| Compound | Case | Method | Remark | Result |
|---|---|---|---|---|
| hydroxylated monoclinic ZrO2(-111), with 4.5 bridging OH per nm², carrying the product of O-H* + Ru(PhEt)(Et-chd) → O-Ru(PhEt)(Et-chd·H)* | reaction Ru(PhEt)(Et-chd·H)* + H2 → Ru(Et-chd·H)(H2)* + PhEt (with further changes of bonds, with the co-reactant's H-H bond parted), 1.33 nm² supercell, gas pressure 10 Pa | transition-state theory on ωB97M-V//r2SCAN+rVV10 | not checked against measurements; a lower path may exist; an unconfirmed saddle; other bonds change too; the saddle may be that of another motion; with estimated vibrations | common logarithm of the net per-site reaction rate in s⁻¹ at 150 °C, competition from other reactions ignored -11.9; common logarithm of the net per-site reaction rate in s⁻¹ at 250 °C, competition from other reactions ignored -9.1; common logarithm of the net per-site reaction rate in s⁻¹ at 350 °C, competition from other reactions ignored -7.3; common logarithm of the net per-site reaction rate in s⁻¹ at 450 °C, competition from other reactions ignored -5.9 |
| amorphous HfO2 with 6.7×10¹⁴ OH/cm² | reaction C6H6N* + H2O → aniline + OH* at a full inhibitor layer of aniline (bound by aniline + OH* → C6H6N* + H2O; 4.2 per nm²), surface cell area 1.19 nm² | optB88-vdW//r2SCAN+rVV10 | r2SCAN+rVV10 missed its lab check on layers' densities and losses; a higher saddle may lie on the way; one patch of a glass that a learned potential made | activation energy Ea referenced to the adsorbed state 0.61 eV; ETS relative to the separated reactants -0.34 eV |
| amorphous Si3N4 with 4.3 NH2 and 4.3 NH per nm², carrying the product of N-H* + Ru(dmpd)2 → N-Ru(dmpd)* + Hdmpd | reaction Ru(dmpd)* + H2 → RuH* + Hdmpd, 1.16 nm² supercell, gas pressure 10 Pa | transition-state theory on rev-vdW-DF2//r2SCAN+rVV10 | not checked against measurements; a spin crossing wasn't calculated; its edge-sharing tetrahedra may be unusually reactive; one patch of a glass that a learned potential made; the precursor's own reaction is doubtful; the product can fall back, so it assumes a further step that takes 1 s; the saddle covers only part of the step; the slab has a lower form | common logarithm of the net per-site reaction rate in s⁻¹ at 150 °C, competition from other reactions ignored -14.7; common logarithm of the net per-site reaction rate in s⁻¹ at 250 °C, competition from other reactions ignored -13.8; common logarithm of the net per-site reaction rate in s⁻¹ at 350 °C, competition from other reactions ignored -12.3; common logarithm of the net per-site reaction rate in s⁻¹ at 450 °C, competition from other reactions ignored -9.3 |
| clean Cu(111) surface | HfCl4 adsorbed on a full inhibitor layer of octylphosphonic acid (bound by OctPO3H2 → PC8H18O3* + ½ H2; 5.4 per nm²), less one molecule per cell,, surface cell area 1.48 nm² | rev-vdW-DF2//r2SCAN+rVV10 | not checked against measurements; the reference layer relaxed to a lower form | ΔE_ads for the molecularly adsorbed state (negative = stable) -0.30 eV |